Calculated properties

| formula | case | functional | remark | gain of s electrons in the atom's sphere (relative to the same atom without the defect) |
|---|---|---|---|---|
| amorphous oxide with a metal composition of In:Ga:Zn = 1:4:1 | Ga atom (with a share of the trapped electrons; neighbours O at 1.89, 1.91 and 1.98 Å; nearest metal Ga at 2.52 Å; 1.63 Å from the defect) at an O vacancy (charge 0; the missing O was bonded to 2 Ga and 1 Zn; nearest metals Ga at 1.5 Å, Ga at 1.6 Å, Zn at 2.7 Å, Ga at 3.0 Å and Ga at 3.5 Å) | r2SCAN | a learned potential made the glass | 0.11 |